Calculated properties

According to PBEsol, tetragonal ordered Hf0.5Ti2.5Sn2 (P4/m) ((001) biaxial strain, ε = -0.75%) has a mean atomic volume of 19.1 Å³ per atom.